{"formula": "(Ca, Si) co-doped layered hexagonal Al0.75Sc0.25N with 4.17% Ca and 4.17% Si on the cation sites, layers held flat", "case": "stress-free, one quasi-random Al32Sc12Si2Ca2N48 cell", "xc": "r2SCAN", "remark": "not checked against measurements", "energy relative to the wurtzite phase [meV per formula unit]": 143.7}
{"formula": "indium zinc oxide (amorphous, 5 In per 1 Zn)", "case": "O atom (bonded to 3 In and 1 Zn; 2.79 Å from the defect) at an O vacancy holding two H (charge +2; as one H on metal and a hydroxyl; the missing O was bonded to 3 In; nearest metals In at 2.0 Å, In at 2.3 Å, In at 2.7 Å, Zn at 2.8 Å and In at 3.5 Å)", "xc": "LAK on r2SCAN geometries", "remark": "such values missed their lab check; a learned potential made the glass", "nuclear quadrupole coupling constant C_Q of ¹⁷O [MHz]": 2.66}
{"formula": "Si–C scission (cluster: Si(CH3)(OH)2-CH3, model for: low-k SiCOH, etchant: aq. F⁻)", "case": "3 further explicit waters, etchant at 1 mol/L, associative path", "xc": "r2SCAN-D4/SMD//B3LYP-D4", "remark": "this method missed its lab check; the change with temperature is unreliable", "log10 of the pseudo-first-order Eyring rate constant per bond in s⁻¹ at 80 °C and 1 mol/L etchant": -11.6}
{"formula": "CH3N(CH2)CH2 adsorbed on Al/Cu-terminated θ-CuAl2(101)", "xc": "rev-vdW-DF2", "d_min(C–Cu), adsorbate C to surface Cu [Å]": 2.02, "d_min(C–Al), adsorbate C to surface Al [Å]": 2.06, "d_min(N–Al), adsorbate N to surface Al [Å]": 1.98, "maximum C–N bond distance in the adsorbate [Å]": 1.50}
{"formula": "clean (001)-oriented C54 TiSi2 surface", "case": "C atom (in C2H6N; bonded to 3 H and N; one of 2 alike) of reacted ZrCp(NMe2)3 (split into C9H17N2Zr (on Si and Ti) and C2H6N (on Ti)), coverage 0.64 per nm²", "xc": "PBEsol ΔSCF on r2SCAN+rVV10 geometries", "remark": "not checked against measurements; the thin slab distorts; the surface is metastable, as it has a lower form; other products may be lower", "C 1s XPS chemical shift vs. C bonded to 3 H and N in gas-phase CpZr[N(CH3)2]3 (adsorbate-free surface work function added) [eV]": -1.60}
{"formula": "an α-In2Se3-type monolayer of GaInSe3 (Se-Ga-Se-In-Se from the bottom)", "case": "the polar form is the one with its fourfold metal below, in a form that is polar, but stacked as AbBaC, on its own relaxed lattice", "xc": "LDA", "remark": "not checked against measurements", "ΔE relative to the polar phase [meV per 5-atom cell]": 9.46}
{"formula": "wet-etch cleavage of the Si-O bond of Si(CH2NH2)(OH)2-OSiH3 by HF2⁻ in water (cluster stand-in for a low-k film or silane monolayer)", "case": "3 further explicit waters, etchant at 1 mol/L, associative path", "xc": "ωB97M-V/SMD//B3LYP-D4", "remark": "this method missed its lab check", "Eyring log(k_2/M⁻¹ s⁻¹) per bond at 25 °C and infinite dilution": 8.3}
{"formula": "SiH2Cl2/IrSi(011) (b < a < c setting, Si-terminated) with 5.1 F/nm² preadsorbed", "case": "1.57 nm² cell", "xc": "rev-vdW-DF2", "remark": "it may split as it lands", "d_min(H–Ir), adsorbate H to surface Ir [Å]": 1.92, "internal Cl-Si bond length of the adsorbate [Å]": 2.04, "maximum Si–H bond distance in the adsorbate [Å]": 1.56}
{"formula": "non-crystalline In–Ga–Zn oxide with [In]:[Ga]:[Zn] = 1:1:2", "case": "O atom (bonded to 2 In, 1 Ga and 1 Zn; 2.40 Å from the defect) at an O vacancy holding two H (charge +2; as one H on metal and a hydroxyl; the missing O was bonded to 1 In, 1 Ga and 2 Zn; nearest metals Zn at 2.0 Å, Zn at 2.0 Å, In at 2.2 Å, Ga at 2.4 Å and Zn at 3.4 Å)", "xc": "HSE06 on r2SCAN geometries", "remark": "such values missed their lab check; a learned potential made the glass", "nuclear quadrupole coupling constant C_Q of ¹⁷O [MHz]": 4.16}
{"formula": "3-atom Ta cluster on clean Ge(100), p(2×2) asymmetric-dimer reconstruction", "case": "lowest form found, including any reaction with the surface", "xc": "rev-vdW-DF2", "remark": "the same calculation in r2SCAN+rVV10 missed its lab check; may include a change of the surface itself; an atom lies within the surface; the lowest form lies wholly beneath the top layer; it reacts with the surface, and a lower structure may well be missing", "cluster binding energy per atom vs. separated adatoms on the surface (positive = bound) [eV]": 0.11}
{"formula": "one F atom on unsupported monolayer graphene containing a six-atom ring vacancy with substitutional N at its 6 edge sites", "case": "at the transition state for passing through", "xc": "HSE06-D3(BJ) on r2SCAN+rVV10 geometries", "net spin magnetic moment μ_s [Bohr magnetons]": 1}
{"formula": "indium gallium oxide (amorphous, 1 In per 2 Ga)", "case": "O atom (bonded to 2 In and 2 Ga; 3.10 Å from the defect) at an O vacancy holding one H (charge +1; as H on metal; the missing O was bonded to 2 In and 1 Ga; nearest metals Ga at 1.9 Å, In at 2.7 Å, Ga at 3.0 Å, Ga at 3.2 Å and In at 3.2 Å)", "xc": "r2SCAN", "remark": "such values missed their lab check; a learned potential made the glass", "nuclear quadrupole coupling constant C_Q of ¹⁷O [MHz]": 3.02, "η_Q": 0.31}
{"formula": "Si on Ga's site with added H near the interface of amorphous SiO2 on β-Ga2O3(-201)", "case": "2.5 Å into the β-Ga2O3 from interface 1", "xc": "HSE06", "remark": "one site in one model; its depth differs with its charge; not checked against measurements", "binding energy (positive if bound) relative to a free H atom (Fermi level at the VBM of β-Ga2O3) [eV]": 5.64, "binding energy (positive if bound) relative to a free H atom (Fermi level at mid-gap of β-Ga2O3) [eV]": 3.54, "binding energy (positive if bound) relative to a free H atom (Fermi level at the CBM of β-Ga2O3) [eV]": 1.44}
{"formula": "atomic Al adsorbed on Al/Sc-terminated Al3Sc(111) precovered with 15.3 Al per nm²", "case": "2.03 nm² cell", "xc": "r2SCAN+rVV10//rev-vdW-DF2", "remark": "the same calculation in rev-vdW-DF2 missed its lab check on clean surfaces; an adsorbed state may be short-lived", "formation energy with solid elemental Al as reference [eV]": 0.51}
{"formula": "5-fold site on the ScF3(100) surface", "case": "reaction Sc* + F* + iPrOH(g) → Sc(OiPr)* + HF(g) at a top Sc atom (originally bonded to 5 F), 1.62 nm² cell", "xc": "ωB97M-V//r2SCAN+rVV10", "remark": "not checked against measurements; includes a rearrangement of the surface", "energy of reaction for ligand uptake [eV]": 0.22}
{"formula": "alpha-quartz GeO2", "case": "H-Al pair (H_i–Al_Ge), in its lowest form at each charge", "xc": "HSE06", "remark": "not checked against measurements", "defect relaxation volume in charge state +1 at E_F = E_VBM [Å3]": 2.2, "ΔV_rel (q = +1, E_F = E_C) [Å3]": 11.2}
{"formula": "gaseous BH2(OiPr)", "case": "name: isopropoxyborane", "xc": "G0W0@ωB97X-D3(BJ)//ωB97X-D3(BJ)", "binding energy of the occupied level numbered 1 from the HOMO, degenerate sets counted once [eV]": 11.4, "binding energy of the occupied level numbered 2 from the HOMO, degenerate sets counted once [eV]": 11.7, "binding energy of the occupied level numbered 3 from the HOMO, degenerate sets counted once [eV]": 12.3, "binding energy of the occupied level numbered 4 from the HOMO, degenerate sets counted once [eV]": 13.3, "binding energy of the occupied level numbered 5 from the HOMO, degenerate sets counted once [eV]": 13.9, "binding energy of the occupied level numbered 6 from the HOMO, degenerate sets counted once [eV]": 14.2}
{"formula": "NbC", "sg": "Fm-3m", "case": "vacancy-assisted Ca migration, on Nb's site, paired with a vacancy of Nb", "xc": "RPBE on r2SCAN geometries", "remark": "not checked against measurements; the ideal crystal is unstable in this method", "vacancy–solute binding energy, positive for attraction [eV]": -0.07}
{"formula": "transition state for diffusion of F into the Ni-terminated δ-Ni2Si(100) surface", "case": "axes b < a < c, the most weakly bound atom of an adsorbed layer of 9.6 F atoms/nm² (5 per cell), with the others left on the surface, between its most stable site on the surface and that up to 2.15 Å deep", "xc": "rev-vdW-DF2", "remark": "the layer reconstructs the surface, and other reconstructions may be lower; the saddle leads to a state with another adatom moved", "maximum host-atom displacement induced by all F atoms in the cell [Å]": 1.22, "total host strain energy E_strain from all F atoms in the cell [eV]": 2.46}
{"formula": "α-Ga2O3:Ge (R-3c) with 1.56% of Ga replaced by Ge (6.5 × 10^20 cm^-3)", "case": "periodic array of neutral dopants, at the undoped r2SCAN lattice, no spin-orbit coupling", "xc": "LAK on r2SCAN geometries", "remark": "the same calculation in HSE06 missed its lab check", "calculated doped-minus-undoped band gap difference using the host-like band edges [eV]": -0.055}
{"formula": "clean (110)-oriented GaAs surface", "case": "C atom (bonded to 3 H and C; 2.7 Å above the adsorbate-free surface's top heavy atom) of intact adsorbed AlEt3, coverage 0.74 per nm²", "xc": "r2SCAN ΔSCF on r2SCAN+rVV10 geometries", "remark": "not checked against measurements; partly dissociated, with a bond stretched by over 18%", "shift in carbon 1s binding energy from that of carbon bonded to 3 H and one C in the gas-phase AlEt3 monomer [eV]": -0.38, "ground-state (initial-state) contribution to the C 1s CLS relative to C bonded to 3 H and C in gas-phase AlEt3 [eV]": 1.23, "CLS_FS of C 1s with respect to C bonded to 3 H and C in gaseous AlEt3 [eV]": -1.61}
{"formula": "surface reaction RuF* → Ru* + F* on the Al/Ru-terminated RuAl(110) surface", "xc": "RPBE//rev-vdW-DF2", "remark": "the saddle has no imaginary mode on a rigid slab", "activation barrier relative to the adsorbed reactant [eV]": 0.55}
{"formula": "reaction Co(EtCp)2* → Co(EtCp)* + (EtCp)* on Si-terminated CoSi2(111) precovered with 5.4 Cl per nm²", "case": "1.49 nm² cell", "xc": "RPBE//rev-vdW-DF2", "remark": "the saddle has no imaginary mode on a rigid slab; DFT didn't follow the whole path; the saddle is mainly another motion than the bond's breaking; the clean surface's value is doubtful", "ΔΔE_TS (covered − clean, each vs. gas phase) [eV]": 0.45}
{"formula": "the gas-phase reaction Mo(CO)5 + Si(OH)3(Si(OH)3) → Mo(Si(OH)3)2(CO)5", "case": "second reactant: a molecular model of an oxygen vacancy, which is an Si-Si bond; surface modeled: silica", "xc": "PW6B95-D3(BJ)//ωB97X-D3(BJ)", "remark": "not checked against measurements", "ΔH of reaction at 298 K [kJ mol⁻¹]": -89.6}
{"formula": "Cl at the Σ9 (114)[1-10] symmetric tilt grain boundary in bcc W", "case": "interstitial, 4.69 solute atoms per nm²", "xc": "PBEsol + Landauer transport", "remark": "the same calculation in r2SCAN missed its lab check on pure metals' clean boundaries; the solute changed the boundary's structure; the functionals differ widely on the added resistance; may not be converged", "change in specific resistance relative to the clean grain boundary [fΩ m²]": 0.38, "areal resistance [fΩ m²]": 1.60, "mean electron reflection probability [%]": 60.4, "Landauer conductance per unit area [×10¹⁵ S/m²]": 0.3772}
{"formula": "vitreous ZnSnO3", "case": "reaction Zn-O + NH3 → Zn-NH2 + H-O of one molecule with one Zn-O bond, at one 1.91 Å bond picked as typical, with the attacked Zn bonded to 4 O, and the leaving O to 2 Zn and 1 Sn at angles of 103° and 117° to the bond", "xc": "PBE0-D3(BJ) on r2SCAN+rVV10 geometries", "remark": "barely checked against measurements; a learned potential made the glass; other bonds change too; probably about 0.2 eV too low, to judge by coupled cluster on molecules; the search is unsure in glasses with a metal; next to no barrier is left with zero-point energy", "energy barrier relative to the most stable pre-reaction complex at the bond [eV]": 0.09}
{"formula": "pristine (110) facet of rutile-phase SnO2", "case": "etch step Br2(g) → Br (on 1 O) + Br (on 1 Sn) (Br2 breaking its Br-Br bond), 1.29 nm² cell", "xc": "r2SCAN+rVV10", "remark": "sensitive to the slab's thickness; charges from the smooth valence density", "sum of the Bader charges of the atoms from the gas phase (products adsorbed) [e]": -0.15}
{"formula": "c-BP", "case": "Gd substituting for B (Gd_B)", "xc": "r2SCAN with HSE06 band edges", "highest stable charge q [e]": 1, "lowest stable net charge [e]": 0.00}
{"formula": "isolated TiO2(101) slab of 6 cation layers cleaved from bulk anatase (I41/amd)", "case": "2×1 cell, bare, doped with 2 Sm for Ti and 1 O vacancy per 39 Å² cell, dopants in the second cation layer", "xc": "r2SCAN+rVV10", "remark": "not checked against measurements; the k-mesh can miss a band edge; 4f levels left out", "ionization energy of the surface near the dopants [eV]": 7.13, "ionisation energy of the far face [eV]": 7.70, "electron affinity χ on the dopant side [eV]": 4.43, "far-side electron affinity [eV]": 5.00, "calculated energy band gap (counting any surface states) [eV]": 2.7}
{"formula": "gaseous La(iPr-fmd)", "case": "name: (N,N'-diisopropylformamidinato)lanthanum", "xc": "binary-encounter-Bethe (BEB) theory on G0W0 levels//ωB97X-D3(BJ)", "remark": "not checked against measurements; a ground state's spin is unsure", "Maxwellian electron-impact ionization rate coefficient at T_e = 2 eV [m³/s]": 1.1e-14, "Maxwellian electron-impact ionization rate coefficient at T_e = 3 eV [m³/s]": 3.5e-14, "Maxwellian electron-impact ionization rate coefficient at T_e = 5 eV [m³/s]": 1e-13, "Maxwellian electron-impact ionization rate coefficient at T_e = 10 eV [m³/s]": 3.3e-13}
{"formula": "gallium zinc oxide (amorphous, 1 Ga per 5 Zn)", "case": "Ga atom (bonded to 4 O; 3.21 Å from the defect) at an O vacancy with one H 2.1 Å away (charge -1; as H on metal; the missing O was bonded to 1 Ga and 2 Zn; the metals nearest to the vacant site are Ga at 1.4 Å, Zn at 1.7 Å, Zn at 1.7 Å, Zn at 2.9 Å and Ga at 3.2 Å)", "xc": "r2SCAN", "remark": "not checked against measurements; a learned potential made the glass; metals trap two of the electrons, and in HSE06 such forms are almost never as stable as charge +1; without the cell's charged background, about 0.2 eV higher per unit of positive charge; with the core hole its sign may differ", "initial-state contribution to the Ga 1s binding energy shift from the average over Ga atoms in the defect-free film [eV]": -0.07, "initial-state gallium 1s core-electron binding energy minus that of the same atom without the defect [eV]": -0.16}
{"formula": "Sb2Te3", "case": "Te primary knock-on atom (PKA), tetradymite structure, bonded to 6 Sb, 140-atom cell at 0 K, at r2SCAN+rVV10's lattice, kicked about 3° off [0001], 48° from pointing at a bonded neighbour, on a line that passes 2.4 Å from the Sb atom 2.1 Å ahead, one trajectory after a recoil of 10.9 eV", "xc": "r2SCAN molecular dynamics", "PKA displacement magnitude Δr(t = 7.97 fs) [Å]": 0.32, "PKA displacement magnitude Δr(t = 10.77 fs) [Å]": 0.43, "PKA displacement magnitude Δr(t = 16.46 fs) [Å]": 0.66, "PKA displacement magnitude Δr(t = 25.35 fs) [Å]": 0.99, "PKA displacement magnitude Δr(t = 35.04 fs) [Å]": 1.32, "PKA displacement magnitude Δr(t = 54.29 fs) [Å]": 1.87}